DFT results

Formula  Symmetry  System  Theory  Result
AlGa$_{2}$In$_{3}$P$_{6}$  P3m1  -  PET-OMat-S (machine-learned potential)  formation energy -0.33 eV/atom
NiCoGe$_{2}$  Pmc2$_{1}$  +1% [010] uniaxial strain  MACE-MPA-0 (machine-learned potential)  volume 13.5 Å³/atom